| Crystal | Symmetry | System | Method | Substitution energy [eV] |
|---|---|---|---|---|
| CaZn2GaAl | I-4m2 | Mg substituting for Zn, 1 in 10 | PBEsol | 0.82 |